1. W7Mo (C2/m), -2.4% equibiaxial strain in (001): DFT-r2SCAN cell length a 5.351 Å, unit-cell parameter b 8.742 Å, c lattice constant 5.586 Å, crystallographic density Dx 18.58 g/cm^3, average nearest-neighbor distance 2.675 Å, minimum distance from W to its nearest neighbors 2.675 Å
2. Li2TaNbO6 (Pmm2): SCAN calculated lowest direct band-gap energy E_dir 2.428 eV
3. ZrMoN2 (P-3m1), +0.5% equibiaxial strain in (0001): DFT-PBEsol (remark: doubtful) electronic DOS in a window of about ±0.2 eV centered on the Fermi energy 0.334 states/eV per atom
4. Fe4AuC2P (I4/mcm): DFT-PBE average volume per atom 11 Å³/atom